Computed values

Sr2InAlS5 (#36), positive charge carriers (holes) / HSE06 + spin-orbit coupling / maximum PF/τ at 300 K 12 ×10¹⁰ W/(m K² s) / maximum PF/τ at 600 K 22 ×10¹⁰ W/(m K² s) / maximum PF/τ at 900 K 28 ×10¹⁰ W/(m K² s)
CdSO4 (#63), positive charge carriers (holes) / r²SCAN + spin-orbit coupling / maximum PF/τ at 300 K 11 ×10¹⁰ W/(m K² s) / maximum PF/τ at 600 K 28 ×10¹⁰ W/(m K² s) / maximum PF/τ at 900 K 38 ×10¹⁰ W/(m K² s)